Computed values

With SG4, we obtain for Sn substituting for Bi (8-fold site) in BaCaZnBi2 (Cmc21) (1 in 12) a substitution energy of 0.57 eV.

Calculations on a rhenium-for-iridium substitution in IrGe4 (P3121, no. 152) (1 in 6) with HSE06 (remark: doubtful: it includes the strain energy of another functional's geometry) yield a substitution energy of 1.93 eV.

Calculations on an arsenic-for-oxygen substitution (site 1 of 3) in LaB3O6 (C2/c, no. 15) (1 in 36) with SevenNet-0 (machine-learned potential) yield a substitution energy of 7.10 eV.

Calculations on an iron-for-molybdenum substitution (site 3 of 3) in TaMo3Se8 (Pm, no. 6) (1 in 6) with r²SCAN (remark: doubtful: it includes the strain energy of another functional's geometry) yield a substitution energy of 1.93 eV.

Calculations on a zinc-for-copper substitution in Cu2GeS3 (Imm2, no. 44) (1 in 10) with PBEsol yield a substitution energy of -0.34 eV.

Calculations on a titanium-for-tantalum substitution (site 1 of 4) in Ta5Nb2MoC8 (C2/m, no. 12) (1 in 10) with PBEsol yield a substitution energy of -0.85 eV.

With r²SCAN, we obtain for a tungsten-for-zirconium substitution in HfZrNi2Ge4 (P4mm, no. 99) (1 in 4) a substitution energy of 2.81 eV.

With MACE-MPA-0+D3(BJ) (machine-learned potential), we obtain for a calcium-for-gallium substitution (site 2 of 2) in SrGa4O7 (C2/c, no. 15) (1 in 8) a substitution energy of -0.07 eV.

Calculations on Br substituting for S (site 4 of 6) in TlSbP2S6 (P21) (1 in 24) with LDA (remark: doubtful: it includes the strain energy of another functional's geometry) yield a substitution energy of 0.62 eV.

With PBEsol, we obtain for an aluminum-for-silicon substitution in Cu2SiO3 (Cmc21, no. 36) (1 in 6) a substitution energy of 0.32 eV.

With optPBE-vdW, we obtain for a copper-for-chromium substitution in WMo3CrC5 (Amm2, no. 38) (1 in 5) (remark: doubtful: it includes the strain energy of another functional's geometry) a substitution energy of 3.52 eV.

Calculations on a hafnium-for-titanium substitution (8-fold site) in Ti3Co5 (Cmmm, no. 65) (1 in 12) with r²SCAN (remark: doubtful: it includes the strain energy of another functional's geometry) yield a substitution energy of 0.45 eV.

Calculations on Co substituting for Cu in stannite Cu2ZnGeSe4 (I-42m) (1 in 8) with r²SCAN yield a substitution energy of 0.58 eV.

With r2SCAN+SOC, we obtain for an aluminum-for-boron substitution in Ca2IrB (R3m, no. 160) (1 in 13) (remark: doubtful: it includes the strain energy of another functional's geometry) a substitution energy of -0.34 eV.

With r²SCAN, we obtain for Mn substituting for Ta in TaPd (P4/nmm) (1 in 16) a substitution energy of 0.30 eV.

Calculations on a lead-for-aluminum substitution (site 3 of 5) in Ba2Al7Ge (P-4m2, no. 115) (1 in 28) with TM (remark: doubtful: it includes the strain energy of another functional's geometry) yield a substitution energy of 0.26 eV.